First-principles data

Formula  Symmetry  System  Theory  Remark  ⁸⁹Y isotropic hyperfine coupling constant [MHz]  ⁸⁹Y dipolar hyperfine coupling constant T (A∥ = A$_{iso}$ + 2T) [MHz]
cubic Y$_2$O$_3$  Ia$\bar{3}$, cubic  F at the O position, charge 0, spin 1/2, about C1 symmetry, nucleus: Y with 5 O at 2.21 to 2.37 Å and 1 F at 2.60 Å, with the most spin  PBEsol on HSE06 geometries  hardly checked against measurements for such a metal; this charge is never the stable one; the orbital term is left out, and may be large; the isotropic part lacks core polarization  -67.8  -2.69